Simulation summary

ωB97M-V without VV10//ωB97X-D3(BJ) gives gaseous GeI2 (name: diiodogermylene) (remark: not checked against measurements) a static isotropic electronic polarizability α$_{iso}$ of 16.0 Å3.
ωB97M-V without VV10//ωB97X-D3(BJ) predicts that gaseous WO2Cl (name: chlorodioxotungsten) (remark: not checked against measurements) has a static isotropic electronic polarizability α$_{iso}$ of 8.52 Å3.